Simulation summary

| Crystal | Functional | Interfacial energy [J/m2] |
|---|---|---|
| nickel germanide contact to aluminum phosphide (001) | DFT-r2SCAN | 1.23 |